Ti at the Σ5 (210)[001] symmetric tilt grain boundary in fcc Al, one solute atom per 0.89 nm² by DFT-r2SCAN (remark: this method missed its lab check; may depend on the cell's size) -> segregation energy from a substitutional site in bulk Al (negative if bound) (most stable site) -0.19 eV